Within r2SCAN+rVV10 shifted to the HSE06 gap, monoclinic SmK2P2S7 [C2, no. 5] is found to have a static refractive index n(0) of 2.12, a high-frequency dielectric constant of 4.50, a 589 nm refractive index of 2.20, a birefringence in the long-wavelength limit of 0.122, a birefringence value (Δn) at λ = 589 nm of 0.145 and a νd of 18.

Within r2SCAN meta-GGA, trigonal PaPb2K3O6 [P-3m1, no. 164] is found to have a mean K Bader volume of 19.7 Å3, a mean Pb Bader volume of 30.7 Å3, a mean Pa Bader volume of 15.5 Å3 and a mean O Bader volume of 16.6 Å3.

DyFeTeO6 [P-31c] was studied in r2SCAN+U, where its mn* parallel to the (001) plane equals 14 mₑ.

Within r2SCAN meta-GGA, orthorhombic Ni3Co [Pmmm, no. 47] is found to have a formation enthalpy of 0.00 eV per atom.

Within r2SCAN meta-GGA, tetragonal RuFeScP2 [I-4m2, no. 119] is found to have a wavelength of the dip in R(λ) of 490 nm and a dip reflectivity R_dip of 40 %.

Zn3Sn [P-1] was studied in r2SCAN meta-GGA, where its C_abs/V of a small sphere in water (400–700 nm) equals 8.3 μm²/μm³ and its C_abs/V of a small sphere in water (700–1350 nm) equals 3.0 μm²/μm³.

monoclinic ZnAu6Cu5 [P2/m, no. 10] was studied in r2SCAN meta-GGA, where its ωp equals 8.34 eV, its RMS Fermi velocity equals 11.7 ×10⁵ m/s, its resistivity–mean free path product (ρλ) equals 8.52 ×10⁻¹⁶ Ω m², its minimum plasma frequency equals 8.03 eV, its max. plasma freq. equals 8.58 eV and its ρ0λ along the best axis equals 8.00 ×10⁻¹⁶ Ω m².

tetragonal IrBa2N2 [I4/mmm, no. 139] was studied in r2SCAN meta-GGA, where its bulk modulus B0 equals 63 GPa.

monoclinic InScS3 [P21/m, no. 11] was studied in r2SCAN+rVV10, where its density of states effective mass of holes equals 1.2 mₑ, its NV (300 K) equals 3.2e+19 cm⁻³ and its ΔE(VB1–VB2) equals 0.16 eV.

trigonal GaFe8Ta3 [P3m1, no. 156] was studied in r2SCAN meta-GGA, where its 4p orbital population per Ga atom (occupied states) equals 2.7 and its Ga 4p-band center vs. EF (occupied states) equals -3.80 eV.

Within r2SCAN meta-GGA, Ba4CaSb3O12 [Im-3m] is found to have a real part of the dielectric function at 633 nm of 3.3 and an imaginary part of the relative permittivity at 633 nm of 0.13.

Within r2SCAN meta-GGA, tetragonal NiY4B14 [P4/mnc, no. 128] is found to have an Y 4d contribution to N(EF) in states per eV per Y atom of 0.21, a Ni 3d contribution to N(EF) in states per eV per Ni atom of 0.37 and a B 2p contribution to N(EF) in states per eV per B atom of 0.083.

Within r2SCAN meta-GGA, Li2HgZnF6 [R3] is found to have a formation enthalpy of -2.50 eV per atom.

Within r2SCAN meta-GGA, orthorhombic Ag6Pd6Ba [Immm, no. 71] is found to have an ε2 at 3 eV excluding the intraband (Drude) term of 9.8 and an ε2 at 5 eV excluding the intraband (Drude) term of 4.7.

CoHf4S8 [C2/m] was studied in r2SCAN meta-GGA, where its total magnetic moment per atom equals 0.14 μ_B/atom.

Pr2Co2I [P63/mmc] was studied in r2SCAN+rVV10, where its ωp equals 2.20 eV, its RMS Fermi velocity equals 2.99 ×10⁵ m/s, its resistivity–mean free path product (ρλ) equals 34.6 ×10⁻¹⁶ Ω m², its minimum plasma frequency equals 1.58 eV, its max. plasma freq. equals 2.45 eV and its ρ0λ along the best axis equals 29.1 ×10⁻¹⁶ Ω m².